Simulation summary

trigonal Cu₂NiWS₅ [P-3m1] was studied in r2SCAN+rVV10 (remark: the magnetic order is undecided), where its largest atomic moment equals 0.87 μB, its magnetisation equals 0.04 T, its size of the spin polarisation at Fermi level equals 36 % and its lead of parallel spins over the best other order equals 0.0 meV per magnetic atom.
hexagonal TaCo₄Ge₄ [P6₃mc] was studied in DFT-r2SCAN (remark: the magnetic order is undecided), where its largest atomic moment equals 1.54 μB, its magnetisation equals 0.17 T, its size of the spin polarisation at Fermi level equals 4 % and its lead of parallel spins over the best other order equals 0.0 meV per magnetic atom.
Within DFT-r2SCAN, monoclinic Ca₄C₃ [P2/m] is found to have a largest atomic moment of 0.03 μB, a magnetisation of 0.02 T and a size of the spin polarisation at Fermi level of 21 %.
Within r2SCAN+U+rVV10, orthorhombic Fe₂Sc₂Sb₂O₉ [Pbam] is found to have a largest atomic moment of 3.73 μB, a magnetisation of 0.00 T and a lead of parallel spins over the best other order of -130.3 meV per magnetic atom.
Within r2SCAN+rVV10, monoclinic ScVAsSe₂ [P2₁/m] is found to have a largest atomic moment of 1.18 μB, a magnetisation of 0.00 T and a lead of parallel spins over the best other order of -2 meV per magnetic atom.
Within DFT-r2SCAN, triclinic Cu₃ZrO₅ [P-1] is found to have a largest atomic moment of 0.60 μB, a magnetisation of 0.00 T and a lead of parallel spins over the best other order of -47 meV per magnetic atom.
Within r2SCAN+rVV10, monoclinic HfRuTaO₇ [P2₁/c] is found to have a largest atomic moment of 1.06 μB, a magnetisation of 0.00 T and a lead of parallel spins over the best other order of -147.6 meV per magnetic atom.
monoclinic La₇B [C2/m] was studied in DFT-r2SCAN, where its largest atomic moment equals 0.14 μB, its magnetisation equals 0.00 T and its size of the spin polarisation at Fermi level equals 0.00 %.